DFT results

## Ta2W2CN (space group #10), +1.5% uniaxial strain along [100], other dimensions held
MACE-MPA-0 (machine-learned potential) results
elastic strain energy: 4.297 meV per atom
uniaxial normal stress (compression negative): 6.987 GPa

## Sn2Ge5Si (space group I-42m), -1% biaxial strain in the (001) plane
LDA results
elastic strain energy: 1.850 meV per atom
average in-plane normal stress (+ tensile, − compressive): -1.241 GPa